Within r2SCAN+rVV10, one S atom on free-standing graphene with a four-atom hole (one C and its three neighbours) (in the landing configuration) (remark: bonds of the sheet break open) is found to have a distance along the surface normal from the sheet mid-plane of 0.57 angstrom, a Bader charge on S of 0.50 e, a local magnetic moment of S (PAW sphere) of 0.00 μ_B, a nearest-neighbour S(guest)–C(sheet) separation of 1.68 angstrom, a largest atomic shift in the 2D host lattice of 0.51 angstrom and a net spin magnetic moment μs of 0.00 μ_B.
Ir single atom on pristine 1T-phase PtSe₂ monolayer, free-standing (at the site of strongest binding) was studied in r2SCAN+rVV10 (remark: at its deepest site the atom has taken the place of one Pt, which it pushed off; a lower state that displaces an atom of the sheet isn't counted), where its atom–sheet distance, measured from the sheet's mid-plane equals 0.37 angstrom, its Bader charge of Ir equals 0.30 e and its local magnetic moment on the Ir atom from Hirshfeld partitioning equals 0.26 μ_B.
Within r2SCAN+rVV10, isolated Pb atom on free-standing monolayer 1H-MoS₂ with one Re-for-Mo substitution (at the first-order saddle point of the penetration path) is found to have an atom–sheet distance, measured from the sheet's mid-plane of 0.70 angstrom, a Bader charge of Pb of 0.77 e, a local magnetic moment on the Pb atom from Hirshfeld partitioning of 0.02 μ_B, a total spin moment M_tot of 1 μ_B, a shortest lead–sulfur distance of 2.32 angstrom and a shortest lead–rhenium distance of 2.48 angstrom.